Simulation summary

Q: What does r²SCAN+rVV10 shifted to the HSE06 gap give for Cs3Tm11Te18 (C2/m) (remark: 4f levels left out)?
A: The theoretical absorption onset energy minus bandgap is 0.57 eV, the absorption threshold for vertical transitions at α = 10 μm⁻¹ is 2.61 eV, the coefficient of direct absorption for 589 nm light is 1.1 per μm and the photovoltaic efficiency limit of a 0.5 μm film from direct optical transitions is 17.5 %.

Task: estimate the r²SCAN shifted to the HSE06 gap result for AlCoLa₃S₇ (P6₃).
Answer: theoretical absorption onset energy minus bandgap 0.04 eV, absorption threshold for vertical transitions at α = 10 μm⁻¹ 4.09 eV, coefficient of direct absorption for 589 nm light 0.00 per μm and photovoltaic efficiency limit of a 0.5 μm film from direct optical transitions 7.5 %